Crystal & Symmetry & System & Theory & Result \\
\hline
(110) ZnAuTi4 surface & P4/mmm & 4.2 Å thick film & PET-OMat-S (machine-learned potential) & surface energy σ 1.64 J m⁻² \\
(010) SrSiO3 surface & Pna21 & 22.5 Å thick film & HSE12s & computed direct band gap 5.592 eV \\